DFT results

Formula; Space group; System; Functional; Remark; ΔE_sub [eV]
Al8C3N4; R-3m; As substituting for Al (next to 1 N), 1 in 24; GGA-PBEsol; -; 3.9
V4PS8; F-43m; In substituting for V, 1 in 8; PET-OMat-S (machine-learned potential); -; 1.5
magnesium scandium tin oxide (MgSc2SnO6); R3; silver-on-magnesium substitution (AgMg), on 1 of 4 sublattice sites; PET-OMat-S (machine-learned potential); -; 6.2
Ta-W-Mo compound Ta2W4Mo; R-3m; rhenium-on-tungsten substitution (ReW) (next to 3 Mo, 4 Ta and 7 W), on 1 of 16 sublattice sites; GGA-PBEsol; -; -0.3
magnesium scandium niobium oxide (Mg2ScNbO6); R3; chlorine-on-oxygen substitution (ClO) (site 1 of 2), on 1 of 24 sublattice sites; AM05; doubtful: it includes the strain energy of another functional's geometry; 4.4
Mg-Hf-Zr compound Mg3HfZr12; P4/mmm; calcium-on-magnesium substitution (CaMg) (site 1 of 2), on 1 of 6 sublattice sites; GGA-PBEsol; -; 1.5
Hf4AlGe7; C2; Si substituting for Al, 1 in 4; r2SCAN meta-GGA; -; 0.2
platinum nitride (PtN2); Pa-3; chromium-on-platinum substitution (CrPt), on 1 of 8 sublattice sites; r2SCAN-L; -; -1.2
Ga4Al4N7P; Pm; silicon-on-aluminum substitution (SiAl) (site 1 of 4), on 1 of 8 sublattice sites; HSE06 hybrid DFT; doubtful: it includes the strain energy of another functional's geometry; 2.2
niobium arsenide (NbAs2); C2/m; tungsten-on-niobium substitution (WNb), on 1 of 16 sublattice sites; OFR2; doubtful: it includes the strain energy of another functional's geometry; 1.4
Ta2Se; P4/nmm; Pt substituting for Ta (13-fold site), 1 in 16; PET-OMAD-S (machine-learned potential); doubtful: it includes the strain energy of another functional's geometry; 0.4
LaIr2Ga2; I4/mmm; Ge substituting for Ga, 1 in 10; r2SCAN+SOC; doubtful: it includes the strain energy of another functional's geometry; -0.3
α-As2Te3; C2/m; S substituting for As (3-fold site), 1 in 12; DFT-LDA; doubtful: it includes the strain energy of another functional's geometry; 0.7
rhodium nickel silicide (RhNiSi2); P4mm; germanium-on-silicon substitution (GeSi) (next to 4 Ni, 2 Rh and 4 Si), on 1 of 16 sublattice sites; r2SCAN+rVV10; -; 0.6
Mg3Cd3S4Te2; Cm; In substituting for Mg (site 1 of 3), 1 in 9; PET-MAD-S 1.6 (machine-learned potential); -; 2.3
La-Fe-Sn compound LaFeSn3; I4mm; nickel-on-iron substitution (NiFe), on 1 of 5 sublattice sites; DFT-LDA; doubtful: it includes the strain energy of another functional's geometry; -0.6
2H-CuAlO2; -; cadmium-on-copper substitution (CdCu), on 1 of 8 sublattice sites; HSE06 hybrid DFT; doubtful: it includes the strain energy of another functional's geometry; 1.9
brownmillerite-type Ca2Al2O5; -; zinc-on-aluminum substitution (ZnAl) (6-fold site), on 1 of 8 sublattice sites; MS-B86bl; doubtful: it includes the strain energy of another functional's geometry; 5.8
hafnium silicide (Hf5Si3); P63/mcm; iron-on-hafnium substitution (FeHf) (15-fold site), on 1 of 20 sublattice sites; MACE-MPA-0 (machine-learned potential); -; 2.2
yttrium scandium indium selenide (Y2ScIn3Se6); C2/m; lead-on-indium substitution (PbIn) (site 2 of 2), on 1 of 12 sublattice sites; SevenNet-0 (machine-learned potential); -; 0.0
Sr-Ni-Sn compound SrNiSn3; I4mm; calcium-on-strontium substitution (CaSr), on 1 of 5 sublattice sites; r2SCAN+SOC; doubtful: it includes the strain energy of another functional's geometry; 0.4
Ta-Ni compound TaNi5; Cmmm; hafnium-on-tantalum substitution (HfTa), on 1 of 6 sublattice sites; r2SCAN+SOC; doubtful: it includes the strain energy of another functional's geometry; -0.3
zirconium sulfide (ZrS); P4/nmm; titanium-on-zirconium substitution (TiZr), on 1 of 16 sublattice sites; r2SCAN meta-GGA; -; 0.5
Ag3Cu2; R-3m; Zn substituting for Cu (next to 3 Ag and 9 Cu), 1 in 16; MACE-MPA-0 (machine-learned potential); -; -0.4
Zn2In2S5; R3m; Ag substituting for Zn (site 1 of 2), 1 in 8; PET-OMat-S+D3(BJ) (machine-learned potential); -; 1.2
ZrNiGe half-Heusler; -; boron-on-germanium substitution (BGe), on 1 of 8 sublattice sites; HSE06 hybrid DFT; doubtful: it includes the strain energy of another functional's geometry; 3.2
VZn7; Fm-3m; Mo substituting for V, 1 in 4; MACE-MPA-0 (machine-learned potential); -; 0.0
NiAl2O4 spinel; -; germanium-on-aluminum substitution (GeAl), on 1 of 16 sublattice sites; optB88-vdW; doubtful: it includes the strain energy of another functional's geometry; 5.1
Zr2Pt2Se7Te; P3m1; tantalum-on-zirconium substitution (TaZr) (site 1 of 2), on 1 of 6 sublattice sites; r2SCAN meta-GGA; doubtful: it includes the strain energy of another functional's geometry; 2.4
Ir-Al compound IrAl2; P31m; zinc-on-aluminum substitution (ZnAl) (13-fold site), on 1 of 36 sublattice sites; r2SCAN meta-GGA; -; 0.8
Ru-Al compound Ru2Al3; I4/mmm; molybdenum-on-aluminum substitution (MoAl) (next to 6 Al and 8 Ru), on 1 of 15 sublattice sites; HSE06 hybrid DFT; doubtful: it includes the strain energy of another functional's geometry; 1.2
C15 TiCr2; -; lithium-on-titanium substitution (LiTi), on 1 of 8 sublattice sites; mBEEF; -; 2.7